## tetragonal zircon bismuth vanadium tetraoxide
r2SCAN+rVV10 results
Wulff shape elongation: 1.15
flatness of the equilibrium crystal shape: 1
area fraction of the dominant facet family in the Wulff shape: 48 %
Wulff-averaged surface energy: 0.58 J m⁻²
E_f of a 5 nm nanoparticle: -2.087 eV per atom
sphericity of the Wulff shape: 0.90

## Mo₃B [Cmcm]
r²SCAN results
Wulff shape elongation: 1.02
flatness of the equilibrium crystal shape: 1.13
area fraction of the dominant facet family in the Wulff shape: 18 %
Wulff-averaged surface energy: 3.09 J m⁻²
E_f of a 5 nm nanoparticle: 0.131 eV per atom
sphericity of the Wulff shape: 0.97

## RbNpO₃ [Pm-3m]
r2SCAN+rVV10 results
Wulff shape elongation: 1
flatness of the equilibrium crystal shape: 1
Wulff-averaged surface energy: 0.81 J m⁻²
E_f of a 5 nm nanoparticle: -2.876 eV per atom

## FeCoSi [Pnma]
r²SCAN results
Wulff shape elongation: 1.021
flatness of the equilibrium crystal shape: 1.08
area fraction of the dominant facet family in the Wulff shape: 19 %
Wulff-averaged surface energy: 1.86 J m⁻²
E_f of a 5 nm nanoparticle: -0.099 eV per atom
sphericity of the Wulff shape: 0.96

## Ta₅As₄ [I4/m]
r²SCAN results
Wulff shape elongation: 1.6
flatness of the equilibrium crystal shape: 1
area fraction of the dominant facet family in the Wulff shape: 63 %
Wulff-averaged surface energy: 1.273 J m⁻²
E_f of a 5 nm nanoparticle: -0.392 eV per atom
sphericity of the Wulff shape: 0.86

## rutile cobalt(IV) oxide
r²SCAN results
Wulff shape elongation: 1.3
flatness of the equilibrium crystal shape: 1
area fraction of the dominant facet family in the Wulff shape: 52 %
Wulff-averaged surface energy: 1.434 J m⁻²
E_f of a 5 nm nanoparticle: -1.015 eV per atom
sphericity of the Wulff shape: 0.90

## D019 Co₃Pt
r²SCAN results
Wulff shape elongation: 1.02
flatness of the equilibrium crystal shape: 1
area fraction of the dominant facet family in the Wulff shape: 40 %
Wulff-averaged surface energy: 2.225 J m⁻²
E_f of a 5 nm nanoparticle: 0.093 eV per atom
sphericity of the Wulff shape: 0.95

## UTi4N4 [I4/m]
r²SCAN results
Wulff shape elongation: 1
flatness of the equilibrium crystal shape: 1.03
area fraction of the dominant facet family in the Wulff shape: 35.6 %
Wulff-averaged surface energy: 2.17 J m⁻²
E_f of a 5 nm nanoparticle: -1.485 eV per atom
sphericity of the Wulff shape: 0.95

## Cu2ZnSnSe4 [I-42m]
r2SCAN+rVV10 results
Wulff shape elongation: 1
flatness of the equilibrium crystal shape: 1.238
area fraction of the dominant facet family in the Wulff shape: 27 %
Wulff-averaged surface energy: 0.57 J m⁻²
E_f of a 5 nm nanoparticle: -0.355 eV per atom
sphericity of the Wulff shape: 0.95

## Pr₄OsAg [F-43m]
r2SCAN+rVV10 results
remark: with most of the surface rearranged
Wulff shape elongation: 1
flatness of the equilibrium crystal shape: 1
area fraction of the dominant facet family in the Wulff shape: 34 %
Wulff-averaged surface energy: 1.09 J m⁻²
E_f of a 5 nm nanoparticle: 0.115 eV per atom
sphericity of the Wulff shape: 0.98

## BaAu₂Se₂ [I4₁/amd]
r²SCAN results
remark: with most of the surface rearranged
Wulff shape elongation: 1
flatness of the equilibrium crystal shape: 1.16
area fraction of the dominant facet family in the Wulff shape: 53 %
Wulff-averaged surface energy: 0.37 J m⁻²
E_f of a 5 nm nanoparticle: -0.927 eV per atom
sphericity of the Wulff shape: 0.93

## Dy₃Au₄Zn₂ [Amm2]
r2SCAN+rVV10 results
Wulff shape elongation: 1.01
flatness of the equilibrium crystal shape: 1.103
area fraction of the dominant facet family in the Wulff shape: 31 %
Wulff-averaged surface energy: 1.44 J m⁻²
E_f of a 5 nm nanoparticle: -0.587 eV per atom
sphericity of the Wulff shape: 0.96

## YFe₂Al [Pmma]
r²SCAN results
Wulff shape elongation: 1.07
flatness of the equilibrium crystal shape: 1.38
area fraction of the dominant facet family in the Wulff shape: 32 %
Wulff-averaged surface energy: 1.52 J m⁻²
E_f of a 5 nm nanoparticle: -0.022 eV per atom
sphericity of the Wulff shape: 0.92

## ScCuSi [Pnma]
r²SCAN results
Wulff shape elongation: 1.06
flatness of the equilibrium crystal shape: 1.099
area fraction of the dominant facet family in the Wulff shape: 22 %
Wulff-averaged surface energy: 1.60 J m⁻²
E_f of a 5 nm nanoparticle: -0.496 eV per atom
sphericity of the Wulff shape: 0.95

## Fe₅B₂ [Cmmm]
r²SCAN results
Wulff shape elongation: 1.05
flatness of the equilibrium crystal shape: 1.01
area fraction of the dominant facet family in the Wulff shape: 32 %
Wulff-averaged surface energy: 2.70 J m⁻²
E_f of a 5 nm nanoparticle: 0.020 eV per atom
sphericity of the Wulff shape: 0.95

## Sc₄SiS₂ [Cmcm]
r²SCAN results
Wulff shape elongation: 1.08
flatness of the equilibrium crystal shape: 1.073
area fraction of the dominant facet family in the Wulff shape: 45 %
Wulff-averaged surface energy: 1.06 J m⁻²
E_f of a 5 nm nanoparticle: -1.320 eV per atom
sphericity of the Wulff shape: 0.92

## stannite CuZn₂InSe₄
r2SCAN+rVV10 results
Wulff shape elongation: 1.03
flatness of the equilibrium crystal shape: 1
area fraction of the dominant facet family in the Wulff shape: 56 %
Wulff-averaged surface energy: 0.58 J m⁻²
E_f of a 5 nm nanoparticle: -0.568 eV per atom
sphericity of the Wulff shape: 0.924

## Sc₈N₅ [R-3m]
r²SCAN results
Wulff shape elongation: 1
flatness of the equilibrium crystal shape: 1.191
Wulff-averaged surface energy: 1.45 J m⁻²
E_f of a 5 nm nanoparticle: -1.483 eV per atom
sphericity of the Wulff shape: 0.87

## Ba₂Pd₁₂Bi₇ [P-3]
r2SCAN+rVV10 results
remark: with most of the surface rearranged
Wulff shape elongation: 1.19
flatness of the equilibrium crystal shape: 1
area fraction of the dominant facet family in the Wulff shape: 55 %
Wulff-averaged surface energy: 0.81 J m⁻²
E_f of a 5 nm nanoparticle: -0.290 eV per atom
sphericity of the Wulff shape: 0.92

## Ba3Ca4Sn4 [Immm]
r2SCAN+rVV10 results
Wulff shape elongation: 1.03
flatness of the equilibrium crystal shape: 1.069
area fraction of the dominant facet family in the Wulff shape: 29 %
Wulff-averaged surface energy: 0.70 J m⁻²
E_f of a 5 nm nanoparticle: -0.613 eV per atom
sphericity of the Wulff shape: 0.92

## LaAsTe [Pnma]
r2SCAN+rVV10 results
Wulff shape elongation: 1.09
flatness of the equilibrium crystal shape: 1.07
area fraction of the dominant facet family in the Wulff shape: 24 %
Wulff-averaged surface energy: 0.85 J m⁻²
E_f of a 5 nm nanoparticle: -1.334 eV per atom
sphericity of the Wulff shape: 0.959

## Mn₃Ir₅ [Cmmm]
r²SCAN results
Wulff shape elongation: 1.01
flatness of the equilibrium crystal shape: 1.01
Wulff-averaged surface energy: 2.38 J m⁻²
E_f of a 5 nm nanoparticle: -0.058 eV per atom
sphericity of the Wulff shape: 0.92

## orthorhombic cupric selenide
r2SCAN+rVV10 results
remark: with most of the surface rearranged
Wulff shape elongation: 1.03
flatness of the equilibrium crystal shape: 1
area fraction of the dominant facet family in the Wulff shape: 29 %
Wulff-averaged surface energy: 0.497 J m⁻²
E_f of a 5 nm nanoparticle: -0.092 eV per atom
sphericity of the Wulff shape: 0.92

## Sc₃GaO₆ [R-3]
r²SCAN results
Wulff shape elongation: 1
flatness of the equilibrium crystal shape: 1
area fraction of the dominant facet family in the Wulff shape: 36 %
Wulff-averaged surface energy: 1.461 J m⁻²
E_f of a 5 nm nanoparticle: -3.271 eV per atom
sphericity of the Wulff shape: 0.93